Within transition-state theory on rev-vdW-DF2//r²SCAN+rVV10, the reaction HfCp(OMe)3 → Hf(C5H5)(OMe)2* + OMe* (HfCp(OMe)3 = (cyclopentadienyl)trimethoxohafnium) at a full inhibitor layer of butanethiol (bound by BuSH → C4H9* + S* + ½ H2; 2.7 per nm²) on bare W(110) (1.48 nm² cell, gas at 10 Pa) (remark: not checked against measurements; no saddle was found; the inhibitors move aside, over an unknown barrier; the product can fall back, so it assumes a further step that takes 1 s; the products lie above the transition state; with estimated vibrations) is found to have a log10 of the net rate per site in s⁻¹ at 150 °C, for this reaction in the absence of competing ones of -25.9, a log10 of the net rate per site in s⁻¹ at 250 °C, for this reaction in the absence of competing ones of -24.6 and a log10 of the net rate per site in s⁻¹ at 350 °C, for this reaction in the absence of competing ones of -23.7.
Within HSE06 (partly with r²SCAN force constants) + T-matrix and Boltzmann transport, zinc replacing aluminum in AlAs (aluminum arsenide) (charge -1, no free-carrier scattering, 1e20 defects/cm³) (remark: the same calculation in r2SCAN missed its lab check on dopants that give free carriers) is found to have a phonon thermal conductivity at 300 K with the defect's mass mismatch but unchanged force constants of 67.1 W/(m K).
The oxygen interstitial in TiSi (titanium monosilicide) (space group Pnma, No. 62) (most stable site, O taken from O2 gas) was studied in RPBE on rescaled r²SCAN geometries (remark: not checked against measurements), where its solution energy without ZPE correction equals -0.83 eV and its impurity solution energy after r2SCAN zero-point correction equals -0.78 eV.
Within r²SCAN-D4//ωB97X-D3(BJ), gaseous MoO2(NEt2) (name: (diethylamido)dioxomolybdenum) (remark: not checked against measurements) is found to have an IE_v of 8.01 eV, an ionization energy (adiabatic) of 7.66 eV, a vertical electron affinity of 1.13 eV, an adiabatic electron affinity (EA_a) of 1.35 eV and a VDE of the anion of 1.34 eV.
Within scalar-relativistic ωB97M-V, a pair of neutral H and Xe atoms in vacuum (lowest electronic state found, relative to the separate atoms) (remark: not checked against measurements) is found to have an energy relative to the separated atoms at R = 0.05 Å of 10035.9 eV, an energy relative to the separated atoms at R = 0.07 Å of 6263.3 eV, an energy relative to the separated atoms at R = 0.1 Å of 3635.5 eV, an energy relative to the separated atoms at R = 0.125 Å of 2520.1 eV, an energy relative to the separated atoms at R = 0.15 Å of 1847.3 eV and an energy relative to the separated atoms at R = 0.2 Å of 1109.9 eV.
Within r²SCAN-D4//ωB97X-D3(BJ), the vapor-phase conversion of RhCl(CO)₂ and Al(CH₃)₃ into Rh(CH₃)(CO)₂ and Al(CH₃)₂Cl by exchange of ligands (remark: not checked against measurements) is found to have a 298 K reaction enthalpy of -33.1 kJ mol⁻¹.
Within r²SCAN+rVV10//rev-vdW-DF2, cleavage of hydrogen from surface-bound CH₂CHCHCH₂, with CH₂CHCHCH and H both staying adsorbed, on tetragonal MoSi₂(112) terminated by silicon (remark: the same calculation in rev-vdW-DF2 missed its lab check) is found to have an intrinsic activation energy of the surface step, from the adsorbed reactant of 1.59 eV and an ETS − E(gas-phase reactant) of -0.89 eV.
CH3NHCCH2 adsorbed on Ni(111) was studied in r²SCAN+rVV10//rev-vdW-DF2 (remark: the same calculation in rev-vdW-DF2 missed its lab check), where its formation energy E_f with respect to gaseous CH₄, NH₃ and H₂ equals 2.86 eV.
the gas-phase ion-pair formation e⁻ + Si(OMe)2 → Si(OMe)⁺ + OCH3⁻ + e⁻ was studied in B2GP-PLYP-D3(BJ)//ωB97X-D3(BJ) (remark: not checked against measurements), where its thermodynamic threshold energy at 0 K equals 9.42 eV.
Within harmonic transition-state theory on optB88-vdW//rev-vdW-DF2, the reaction SiCl3I* → SiCl3* + I* on Ru/Si-terminated CsCl-type RuSi(110) (remark: the same calculation in rev-vdW-DF2 missed its lab check on barriers) is found to have a log₁₀ of the forward rate constant kf (s⁻¹) at 200 °C of 9.1, a log₁₀ of the forward rate constant kf (s⁻¹) at 300 °C of 9.7, a log₁₀ of the forward rate constant kf (s⁻¹) at 400 °C of 10.2, a log10 kb (s⁻¹ per site, unit coverages) at 300 °C of -4.8 and a log10 of the reactive uptake coefficient per gas-surface collision at T = 300 °C of -0.6.
Interstitial Cu in 4H-SiC (space group P63mc) (4H polytype, charge +1, atom: C with 4 Si at 1.85 to 1.99 Å and 1 Cu at 1.96 Å, 2.0 Å from the defect) was studied in PBEsol ΔSCF on r²SCAN geometries (remark: such values missed their lab check), where its C 1s core-level shift relative to the same site in the perfect crystal equals 0.85 eV and its C 1s XPS chemical shift vs. the mean of all carbon sites in the defect-free crystal equals 0.87 eV.
bulk Ge (Fd-3m) containing Al_Ge defects at a site fraction of 1.56% (6.8×10²⁰ cm⁻³) (periodic array of neutral dopants, at the undoped r2SCAN lattice, no spin-orbit coupling, conduction band edge taken at L) was studied in HSE06 on r²SCAN geometries (remark: not checked against measurements), where its change in VBM energy due to doping, with the host atom cores as reference equals 0.092 eV, its unfolded spectral weight of the valence band maximum equals 98 %, its proportion of the VBM wavefunction residing on Al equals 1.2 %, its energy shift of the bottom of the conduction band on doping, with the cores of the host atoms lined up equals 0.060 eV, its CBM spectral weight equals 96 % and its Al-projected weight of the conduction-band edge equals 0.5 %.
a 3-layer stack of MoSe2 in AbA BaB AbA stacking (sites lettered from the bottom, anions in capitals) was studied in DFT-LDA (remark: not checked against measurements; the LDA lacks long-range dispersion), where its areal binding energy per interlayer interface equals 13.65 meV/Å².
Within rev-vdW-DF2, cementite-type tricobalt carbide is found to have a top of the phonon spectrum, neglecting LO/TO splitting of 620 1/cm, a ZPE of 0.051 eV atom⁻¹ and a S_vib at 298 K per mole of formula units of 92.6 J/(mol K).
The reaction Mo(MeCp)(CO)2(NO) → Mo(MeCp)(CO)(NO)* + CO (Mo(MeCp)(CO)2(NO) = dicarbonyl(methylcyclopentadienyl)(nitrosyl)molybdenum) on AlN(0001) with a mixed 3:1 NH₂:NH₃ termination, one group on every top Al atom (1.00 nm² cell) was studied in ωB97M-V//r²SCAN+rVV10 (remark: r2SCAN+rVV10 missed its lab check on barriers; the polar slab has an unscreened field), where its activation barrier from the adsorbed state equals 1.50 eV and its transition-state energy referenced to the reactants at infinite separation equals 0.74 eV.
Within r²SCAN+rVV10, the polar Pca2₁ phase of HfO₂ with 3.12 cat.% Gd and 3.12 cat.% Ta (stress-free, one quasi-random Hf30GdTaO64 cell) is found to have an ECN of Gd of 6.8, an average bond length of Gd of 2.283 Å, an ECN of Hf of 6.8, an average bond length of Hf of 2.132 Å, an ECN of Ta of 6.6 and an average bond length of Ta of 2.047 Å.
adsorbed H atom on Br-precovered Mo(110), Br precoverage 3.6 × 10¹⁴ cm⁻² (1.12 nm² cell) was studied in rev-vdW-DF2 (remark: this method missed its lab check on clean surfaces), where its E_f [reference species: H₂(g)] equals -0.67 eV and its change in adsorption energy relative to the clean surface (positive = weaker binding) equals 0.03 eV.
complex of one indium vacancy and 2 hydrogen atoms near the a-Al₂O₃/a-In₃GaZn₂O₈ interface (2.3 Å into the amorphous In3GaZn2O8 from interface 1) was studied in HSE (remark: one site in one model; the defect moves or rebonds away from this site; not checked against measurements), where its binding energy relative to 2 separated H interstitials 5.3 Å deep in amorphous In₃GaZn₂O₈ (positive for binding), with the Fermi level at the a-In₃GaZn₂O₈ midgap equals 0.03 eV.
Within r²SCAN+rVV10, an Al atom (in AlCl2; bonded to 2 Cl, and to 2 O of the surface) of the adsorbed product of the step O-H* + AlCl3 → O-AlCl2* + HCl on (0001)-oriented wurtzite-phase ZnO, surface-hydroxylated to 5.6 bridging OH groups/nm² (coverage 0.92 per nm²) (remark: the slab has an unscreened polarization field; the product may have lower forms) is found to have a length of the shortest aluminum–chlorine bond of 2.12 Å, a longest Al–Cl bond length of 2.28 Å, a minimum adsorbate–substrate bond length d(Al–O) of 1.70 Å, a longest Al–O bond length to the surface of 1.78 Å and a height above the topmost non-hydrogen atom of the adsorbate-free surface of 1.3 Å.
Within r²SCAN ΔSCF on HSE06 geometries, an O atom (bonded to 2 Si at 1.65 to 1.67 Å with an angle of 140°; 2.4 Å from the defect's centre; 2.7 Å into the amorphous SiO2 from the interface) at an O vacancy (charge 0; 4.0 Å into the amorphous SiO2 from the interface) in a stack of SiO₂/Si₃N₄ (remark: atoms' shifts narrowly missed their lab check; one small model of the interface) is found to have a ΔEB(O 1s) relative to the same atom in the defect-free system of -0.26 eV.
Hf₀.₅Zr₀.₅O₂ in the monoclinic P21/c structure, Si content 6.25% of cation sites, uncompensated oxygen-vacancy content 1.56% of oxygen sites (stress-free, one quasi-random Hf15Zr15Si2O63 cell) was studied in r²SCAN+rVV10, where its ECN of Si equals 3.9, its average bond length of Si equals 1.752 Å, its ECN of Hf equals 6.5, its average bond length of Hf equals 2.117 Å, its ECN of Zr equals 6.4 and its average bond length of Zr equals 2.126 Å.
The ligand transfer F* + AlCl3 → Cl* + AlFCl2, which hands Cl to a top Ga atom (originally bonded to 3 F and 2 O) on β-Ga₂O₃(010) slab with a fluorinated surface holding 11.6 F per nm² (1.37 nm² cell) was studied in ωB97M-V//r²SCAN+rVV10 (remark: not checked against measurements; the surface is metastable, as it has a lower form), where its adsorption energy before reaction (negative if bound) equals -2.47 eV, its reaction energy at infinite separation of both reactants and products equals -0.61 eV, its energy of the adsorbed product state with respect to the separated reactants equals -2.58 eV and its energy to desorb the gaseous product equals 1.97 eV.
Within HSE06 on r²SCAN geometries, a Zn atom (bonded to 4 O at 1.90 to 2.03 Å) in amorphous mixed oxide of indium, gallium and zinc in the atomic proportions 1:1:2 (defect-free, quenched sample 4) (remark: such values missed their lab check; a learned potential made the glass; the sign means little, as η is near 1) is found to have a ⁶⁷Zn NMR quadrupolar coupling parameter C_Q of -19.8 MHz.
Within ωB97M-V//ωB97X-D3(BJ), gaseous FeCl(CO)2 (name: dicarbonylchloroiron) (remark: not checked against measurements; a ground state's spin is unsure) is found to have an IE_v of 8.21 eV and an ionization energy (adiabatic) of 7.70 eV.